## ordered Cs0.5K1.5MgPb [Pm], substitutional lithium impurity at the magnesium site, 1 in 8
HSE06 results
remark: doubtful: it includes the strain energy of another functional's geometry
substitution energy: 0.42 eV

## HfNb4MoN6 [R3], substitutional oxygen impurity at the nitrogen site (site 1 of 2), 1 in 24
HSE06 results
remark: doubtful: it includes the strain energy of another functional's geometry
substitution energy: -0.95 eV

## La3InO6 [Cmc2_1], substitutional phosphorus impurity at the oxygen site (site 4 of 4), 1 in 24
HSE06 results
substitution energy: 5.46 eV

## RuO2 [P4_2/mnm], substitutional silver impurity at the ruthenium site, 1 in 8
LDA results
remark: doubtful: it includes the strain energy of another functional's geometry
substitution energy: 2.69 eV